Computed values

Within r2SCAN, Hf4CuGe4 in C2/m is found to have a Ge 4p electron count per atom (filled states) of 3.0 and a mean energy of the filled germanium 4p states measured from the Fermi level of -3.87 eV. dicopper trioxide (Cu2O3) in R-3c, #167 was studied in r2SCAN shifted to the HSE06 gap, where its no(589 nm) equals 5.57 and its RI at 589 nm (along c) equals 5.10. NaBiP4O12 in P21/c, #14 was studied in r2SCAN shifted to the HSE06 gap, where its E_onset (direct absorption, α = 1/μm) equals 6.41 eV, its calculated absorption onset relative to the band gap equals 0.14 eV, its E_onset (direct absorption, α = 10/μm) equals 6.59 eV, its coefficient of direct absorption for 589 nm light equals 0.00 per μm and its theoretical maximum power conversion efficiency of a 0.5 μm thick solar cell from direct absorption equals 0.0 %. Within r2SCAN, Ti3Nb3B4 in Amm2, #38 is found to have an average volume of titanium atoms by Bader partitioning of 10.3 Å3, an average volume of niobium atoms by Bader partitioning of 14.4 Å3 and an average volume of boron atoms by Bader partitioning of 11.8 Å3.